Simulation summary

We ran DD-PBE0 on HSE06 geometries on Ta on Si's site in 4H-SiC (space group P63mc) (4H polytype, charge 0, spin 1/2, on the quasi-cubic site of Si, about C1 symmetry, nucleus: Si with 4 C at 1.86 to 1.91 Å, 3.04 Å from the atom with the most spin) (remark: not fully relaxed; the isotropic part lacks core polarization) and found that its isotropic part of the ²⁹Si hyperfine tensor is -76.6 MHz and its ²⁹Si dipolar hyperfine coupling T (A∥ = a$_{iso}$ + 2T) is -1.71 MHz.